DFT results

Y5CS5 (C2/m, No. 12) by DFT-LDA -> average DOS within approximately ±0.4 eV of the Fermi level 0.206 states/eV per atom
Ca2PtNi3 (R-3m, No. 166), neutral C interstitial defect (C_i), cell size N_atoms = 24 by HSEsol -> average DOS within approximately ±0.4 eV of the Fermi level 0.456 states/eV per atom
Ta2Mo2S5Se3 (P3m1, No. 156), Sb on the Ta site (Sb_Ta) (next to 3 S and 3 Se), 1 of 6 replaced by HSE06+D3(BJ) -> average DOS within approximately ±0.4 eV of the Fermi level 0.266 states/eV per atom
LaRhGa (P4/nmm, No. 129), Zn on the Ga site (Zn_Ga), 1 of 8 replaced by DFT (PBEsol) -> average DOS within approximately ±0.4 eV of the Fermi level 0.718 states/eV per atom
La3PdSn3Ge2 (P31m), neutral Pd-on-Ge antisite, 27-atom cell by GAM -> average DOS within approximately ±0.4 eV of the Fermi level 0.672 states/eV per atom
Ba3In5 (P63/mmc, No. 194), neutral In vacancy defect (Vac_In) (10-fold site), cell size N_atoms = 32 by HSE06 hybrid DFT -> average DOS within approximately ±0.4 eV of the Fermi level 0.456 states/eV per atom
MoPt3Ni3 (P63/m, No. 176), neutral Mo vacancy defect (Vac_Mo), cell size N_atoms = 28 by HSE06 hybrid DFT -> average DOS within approximately ±0.4 eV of the Fermi level 0.649 states/eV per atom
Ag7In2Ga2Sn (Cmmm), Cd substituting for Ag (next to 8 Ag and 4 Sn), 1 in 14 by r2SCAN meta-GGA -> average DOS within approximately ±0.4 eV of the Fermi level 0.297 states/eV per atom
ZrPd2Au (I4/mmm, No. 139) by HSE06 hybrid DFT -> average DOS within approximately ±0.4 eV of the Fermi level 0.271 states/eV per atom
V2CS2 (R-3m, No. 166) by HISS -> average DOS within approximately ±0.4 eV of the Fermi level 0.258 states/eV per atom
Hf3Ta2NbC6 (P3m1), V substituting for Ta (site 1 of 2), 1 in 6 by DFT (PBEsol) -> average DOS within approximately ±0.4 eV of the Fermi level 0.273 states/eV per atom
HfZrBiSb (P-3m1, No. 164), Sn on the Sb site (Sn_Sb) (next to 6 Zr), 1 of 8 replaced by r2SCAN+SOC -> average DOS within approximately ±0.4 eV of the Fermi level 0.403 states/eV per atom